First-principles data

LDA predicts that intermetallic RuCo2NiAl2 (P3m1, trigonal) (remark: doubtful) has a volume per atom of 11 Å3/atom.
TASK predicts that C4H12Br4FeP (F-43m, cubic) (-1% isotropic strain within the (001) plane) has a magnetization M of 0.2 μ_B/atom.